Calculated properties

crystal  system  functional  remark  harmonic wavenumber [cm-1]
α-cristobalite SiO2(101) with 4.9 single silanols per nm²  loss peak (mostly the O-H stretch of hydrogen-bonded OH bonded to Si) in the infrared difference spectrum (after less before, reacting groups only, field normal to the surface, 20 cm-1 line width) of the step O-MoOCl3* + NH3 → O-MoOCl2(NH2)* + HCl (earlier: MoOCl4 binds at O-H and loses Cl as HCl), 1.6 nm² cell  r2SCAN+rVV10  such values missed their lab check in r2SCAN+rVV10; the product may have lower forms  3677